Computed values

tetragonal NiAuAgIn (I-4m2, tetragonal)
functional: r2SCAN
formation energy per atom: -0.02 eV/atom

GaAlS3 (Cc), +0.5% uniaxial strain along [001]
functional: r2SCAN
mean atomic volume: 22.0 A^3/atom